Computed values

HSE06 gives a (110)-oriented orthorhombic Zr3GaN surface [Cmcm] (film thickness 6.4 Å) a calculated band gap of 0.00 eV.

HSE06 predicts that the (10-10) surface of Ca2Mg6Y [P6/mmm] (7.9 Å film) has a calculated band gap of 0.00 eV.